Computed values

crystal; space group; functional; result
ThSe2; Pnma; r2SCAN+rVV10; closest Th–Se contact distance 2.93 Å
Mn4GeC2As; P-6m2; r2SCAN meta-GGA; "closest Mn–C contact distance 2.02 Å; closest Mn–As contact distance 2.53 Å; closest Mn–Ge contact distance 2.58 Å"
ZnCoPu2O8; Cmmm; r2SCAN+U; "closest Pu–O contact distance 1.90 Å; closest Co–O contact distance 1.94 Å; closest Zn–O contact distance 1.94 Å"
NiRhSn4; I4/mcm; r2SCAN meta-GGA; "closest Rh–Sn contact distance 2.77 Å; closest Ni–Sn contact distance 2.82 Å"
C14H10O2N4; P-1; r2SCAN+rVV10; "closest C–H contact distance 1.08 Å; closest C–N contact distance 1.32 Å; closest C–O contact distance 1.35 Å; shortest C–C bond length 1.38 Å"
TiNbP2; P-3m1; r2SCAN meta-GGA; "closest Ti–P contact distance 2.51 Å; closest Nb–P contact distance 2.55 Å"
BaAg2Si2; I4/mmm; r2SCAN meta-GGA; "shortest Si–Si bond length 2.37 Å; closest Ag–Si contact distance 2.69 Å; closest Ba–Si contact distance 3.45 Å"
IrZnIn; Imma; r2SCAN meta-GGA; "closest Ir–In contact distance 2.66 Å; closest Ir–Zn contact distance 2.66 Å"
Ca2In5Bi5; C2/m; r2SCAN+rVV10; "closest In–Bi contact distance 2.95 Å; shortest In–In bond length 2.99 Å; closest Ca–In contact distance 3.24 Å"
K4CdBi2; C2221; r2SCAN+rVV10; "closest Cd–Bi contact distance 2.72 Å; closest K–Bi contact distance 3.51 Å; closest K–Cd contact distance 3.58 Å"
Na4CoIr3S8; R-3m; r2SCAN meta-GGA; "closest Co–S contact distance 2.33 Å; closest Ir–S contact distance 2.39 Å; closest Na–S contact distance 2.83 Å"
MnSbO2At; P21/m; r2SCAN+rVV10; "closest Sb–O contact distance 2.04 Å; closest Mn–O contact distance 2.09 Å; closest Mn–At contact distance 2.74 Å"